Task: estimate the r²SCAN result for a Zn atom (bonded to 4 O; 3.54 Å from the defect) at an O vacancy (charge 0; the missing O was bonded to 1 In and 3 Zn; nearest metals Zn at 1.6 Å, In at 1.6 Å, Zn at 2.3 Å, Zn at 3.0 Å and Zn at 3.1 Å) in reduced-density amorphous InGaZnO₄ (ρ = 4.75 g cm⁻³) (remark: not checked against measurements; a learned potential made the glass; includes a lasting rearrangement of the glass; with the core hole its sign may differ).
Answer: initial-state Zn 1s binding-energy shift (relative to its element's mean in the defect-free film) -0.26 eV and initial-state Zn 1s binding-energy shift (relative to the same atom without the defect) -0.07 eV